First-principles data

At the HSE06+D3(BJ)-ATM level, a neutral nitrogen monovacancy in wurtzite AlN [P6_3mc] (under +1% of biaxial strain in the (0001) plane, 36-atom cell) (remark: doubtful) shows a net spin moment of the cell of 0.250 μB and a largest spin moment on one atom of 0.006 μB.

According to PBEsol, magnesium at the gallium position in beta-HGaO2 (1 in 8) has a net spin moment of the cell of 0.999 μB and a largest spin moment on one atom of 0.145 μB.

According to PBE0, indium at the zinc position in Ba1 F1 Sb1 Zn1 [P4/nmm] (1 in 8) (remark: doubtful) has a net spin moment of the cell of 1 μB.

At the r2SCANh level, antimony at the selenium position (site 2 of 2) in Na1 Pt2 Se3 [P6_3mc] (1 in 12) (remark: doubtful) shows a net spin moment of the cell of 0.000 μB and a largest spin moment on one atom of 0.000 μB.

At the PBEsol level, aluminum at the silicon position in epsilon-CoSi (12.5% Al) (remark: doubtful: the moment doesn't fit the electron count, so bands are partly filled on this k-mesh) shows a net spin moment of the cell of 0.598 μB and a largest spin moment on one atom of 0.112 μB.

At the PBE+D3(BJ) level, tellurium at the chlorine position in Cl3 Sc1 [R-3] (under +1.5% of biaxial strain in the (0001) plane, 1 in 24) shows a net spin moment of the cell of 1 μB and a largest spin moment on one atom of 0.457 μB.

According to PBEsol, magnesium at the lithium position in Cl8 Co1 Li6 [I4/mmm] (1 in 12) has a net spin moment of the cell of 4.999 μB and a largest spin moment on one atom of 2.186 μB.

According to PBEsol, Al substituting for C (next to 1 C) in Si3C5 [P-43m] (1 in 40) (remark: doubtful: the moment doesn't fit the electron count, so bands are partly filled on this k-mesh) has a net spin moment of the cell of 0.778 μB and a largest spin moment on one atom of 0.026 μB.